DFT results

clean TiN(100) surface, reaction [C4H11O3Si]* + Mo(CO)6 → [C4H11O3Si]Mo(CO)5* + CO at a full inhibitor layer of butyltrihydroxysilane (bound by Si(nBu)(OH)3 → SiC4H11O3* + ½ H2; 5.6 per nm²), 10 Pa gas pressure, 1.78 nm² cell
functional: transition-state theory on optB88-vdW//r2SCAN+rVV10
remark: not checked against measurements; from a constrained structure, not a true saddle; with estimated vibrations
Arrhenius activation energy at 250 °C, relative to the adsorbed state: 6.59 eV
decadic logarithm of the rate coefficient in s⁻¹ for reaction out of the adsorbed state at 250 °C: -52.9
log10 of the probability of reaction per gas-surface collision at 250 °C: -66.2

W (110), bare, reaction MoCl5 → MoCl4* + Cl* at a full inhibitor layer of butanal (bound by butanal → C4H7O* + ½ H2; 4.0 per nm²), less one molecule per cell,, 10 Pa gas pressure, 1.48 nm² cell
functional: transition-state theory on optB88-vdW//r2SCAN+rVV10
remark: not checked against measurements; other bonds change too; the inhibitors move aside, over an unknown barrier; with estimated vibrations
Arrhenius activation energy at 400 °C, relative to the adsorbed state: 0.83 eV
decadic logarithm of the rate coefficient in s⁻¹ for reaction out of the adsorbed state at 400 °C: 7.0
common logarithm of the rate coefficient for the reverse process (per second) at 400 °C: 12.6
log10 of the site-normalized forward reaction rate in s⁻¹ at 400 °C, treating the reaction as irreversible: 4.1

fluorine-functionalized amorphous HfO₂ at a coverage of 6.7 F/nm², reaction Ru(dmbd)(CO)3 → Ru(dmbd)(CO)2* + CO (Ru(dmbd)(CO)3 = tricarbonyl(2,3-dimethylbutadiene)ruthenium), 10 Pa gas pressure, 1.19 nm² cell
functional: transition-state theory on r2SCAN+rVV10
remark: this method missed its lab check on sticking probabilities; one patch of a glass that a learned potential made; the slab has a lower form
Arrhenius activation energy at 250 °C, relative to the adsorbed state: 1.30 eV
log10 of the attempt frequency for reaction from the adsorbed state in s⁻¹ at 250 °C: 13.2
decadic logarithm of the rate coefficient in s⁻¹ for reaction out of the adsorbed state at 250 °C: 0.7
common logarithm of the rate coefficient for the reverse process (per second) at 250 °C: 9.7
log10 of the probability of reaction per gas-surface collision at 250 °C: -7.5

bare Ru(0001), reaction [C2H3O2]* + TiCl4 → Cl* + [C2H3O2]TiCl3* at a full inhibitor layer of acetic acid (bound by AcOH → C2H3O2* + ½ H2; 7.6 per nm²), less one molecule per cell,, 1.57 nm² cell, gas at 10 Pa
functional: transition-state theory on r2SCAN+rVV10
remark: not checked against measurements; from a constrained structure, not a true saddle; with estimated vibrations
Arrhenius activation energy at 250 °C, relative to the adsorbed state: 0.23 eV
log10 of the attempt frequency for reaction from the adsorbed state in s⁻¹ at 250 °C: 11.7
decadic logarithm of the rate coefficient in s⁻¹ for reaction out of the adsorbed state at 250 °C: 9.5
common logarithm of the rate coefficient for the reverse process (per second) at 250 °C: 0.3
log10 of the site-normalized forward reaction rate in s⁻¹ at 250 °C, treating the reaction as irreversible: 3.0

(101)-oriented α-cristobalite SiO₂ capped with 4.9 Cl atoms per nm² of surface, reaction Mo(PhEt)2 → Mo(PhEt)* + PhEt (Mo(PhEt)2 = bis(ethylbenzene)molybdenum), 10 Pa gas pressure, 1.63 nm² cell
functional: transition-state theory on HSE06-D3(BJ)//r2SCAN+rVV10
remark: r2SCAN+rVV10 missed its lab check on sticking probabilities; a higher saddle may lie on the way; a lower path may exist; an upper limit
Arrhenius activation energy at 250 °C, relative to the adsorbed state: 2.55 eV
decadic logarithm of the rate coefficient in s⁻¹ for reaction out of the adsorbed state at 250 °C: -11.1
log10 of the probability of reaction per gas-surface collision at 250 °C: -23.1

Cu (100), bare, reaction Ru(EtCp)2 → C14H17Ru* + H* (by C-H scission; Ru(EtCp)2 = bis(ethylcyclopentadienyl)ruthenium), 10 Pa gas pressure, 1.01 nm² cell
functional: transition-state theory on optB88-vdW//r2SCAN+rVV10
remark: r2SCAN+rVV10 missed its lab check on sticking probabilities; crowded by its periodic images
Arrhenius activation energy at 250 °C, relative to the adsorbed state: 0.99 eV
decadic logarithm of the rate coefficient in s⁻¹ for reaction out of the adsorbed state at 250 °C: 3.0

amorphous Si3N4 with 4.3 NH2 and 4.3 NH per nm², reaction N-H* + MoCp2H2 → N-MoH(C5H5)2* + H2 (MoCp2H2 = bis(cyclopentadienyl)dihydridomolybdenum) at a full inhibitor layer of acetic acid (bound by AcOH + NH2* → C2H3O2* + NH3; 4.3 per nm²), 1.16 nm² cell, gas at 10 Pa
functional: transition-state theory on rev-vdW-DF2//r2SCAN+rVV10
remark: not checked against measurements; a spectator ligand has slipped on or left its metal; an unconfirmed saddle; its edge-sharing tetrahedra may be unusually reactive; one patch of a glass that a learned potential made; the slab has a lower form; with estimated vibrations
Arrhenius activation energy at 250 °C, relative to the adsorbed state: 3.11 eV
decadic logarithm of the rate coefficient in s⁻¹ for reaction out of the adsorbed state at 250 °C: -18.4
common logarithm of the rate coefficient for the reverse process (per second) at 250 °C: 0.6
log10 of the probability of reaction per gas-surface collision at 250 °C: -29.3

adsorbate-free Ge(100) with p(2×2) dimer buckling, reaction PH2(tBu) → PH(tBu)* + H* (PH2(tBu) = (tert-butyl)phosphine), 10 Pa gas pressure, 1.28 nm² cell
functional: transition-state theory on rev-vdW-DF2//r2SCAN+rVV10
remark: this method missed its lab check on sticking probabilities; a lower path may exist
Arrhenius activation energy at 250 °C, relative to the adsorbed state: 0.81 eV
decadic logarithm of the rate coefficient in s⁻¹ for reaction out of the adsorbed state at 250 °C: 4.9
common logarithm of the rate coefficient for the reverse process (per second) at 250 °C: 3.8
log10 of the site-normalized forward reaction rate in s⁻¹ at 250 °C, treating the reaction as irreversible: 3.1

hydroxylated hexagonal La2O3(0001), with 10.0 OH per nm², reaction [C6H6N]* + MoCl5 → Cl* + [C6H6N]MoCl4 at a full inhibitor layer of aniline (bound by aniline + OH* → C6H6N* + H2O; 3.3 per nm²), 1.20 nm² cell, gas at 10 Pa
functional: transition-state theory on r2SCAN+rVV10
remark: not checked against measurements; from a constrained structure, not a true saddle; the adsorbed precursor is ionized, so this holds only at about one per cell; the constraint may raise the top; the slab has a lower form; the surface has many forms, and lower ones may exist; with estimated vibrations
Arrhenius activation energy at 400 °C, relative to the adsorbed state: 0.32 eV
log10 of the attempt frequency for reaction from the adsorbed state in s⁻¹ at 400 °C: 11.2
decadic logarithm of the rate coefficient in s⁻¹ for reaction out of the adsorbed state at 400 °C: 8.8